First-principles data

formula; space group; system; measured; theory; remark; result
scandium aluminum oxide (ScAlO3); R3c; -; -; LDA; doubtful: it includes the strain energy of another functional's geometry; formation energy per atom -3.7 eV per atom
lanthanum nickel germanide (LaNi2Ge2); I4/mmm; (100) surface plane, 4.2-Å-thick slab; -; PBEsol; doubtful; density of states within about 0.2 eV of the Fermi energy 0.875 states/eV per atom
(11-20)-oriented Hg2PBr surface; R3m; 4.3-Å-thick slab; -; PBE; -; IP 5.8 eV
cerium silver antimonide (CeAgSb2); P4/nmm; (100) surface plane, 8.7-Å-thick slab; -; r2SCAN; -; largest on-site spin moment 0.989 Bohr magnetons
wurtzite ZnO; P63mc; (10-10) surface, 11.2 Å film; bulk ZnO (wurtzite, P63mc): band gap = 3.37 eV; PBE+D3(BJ)+U; -; computed band-gap energy 1.5 eV
Li-Sc-Pt compound LiSc2Pt; Fm-3m; Y on the Sc site (YSc), 1-in-16 replacement; -; r2SCAN; -; density of states within about 0.4 eV of the Fermi energy 0.591 states/eV per atom
Ga6PNAs4; Cm; -; -; GFN1-xTB (tight binding); -; atomic volume 22 A^3/atom
indium aluminum sulfide (InAlS3); R-3; (10-10) surface plane, 3.7-Å-thick slab; -; HSE06@PBE; -; electron affinity χ 4.2 eV
WRuO4; Cmmm; (010) surface, 10.3 Å film; -; PBEsol; -; density of states within about 0.2 eV of the Fermi energy 0.445 states/eV per atom
ruthenium cobalt silicide (RuCoSi2); P4/mmm; -; -; PBEsol; doubtful: it includes the strain energy of another functional's geometry; formation energy per atom -0.6 eV per atom
ordered W0.5Mo0.5O3; Pmc2_1; two-dimensional (2D) nanosheet, 3-layer slab; -; PBE; doubtful; IP 8.6 eV
delta-WN; -; O on the N site (ON), biaxial ε∥ = +0.8% on (0001), 25% O; -; PBEsol; -; "lattice parameter along the a axis 2.866 Å; cell length c 2.924 Å; average bond length at the dopant site (6 nearest neighbors) 2.278 Å; relative change in volume per atom 1.986 %"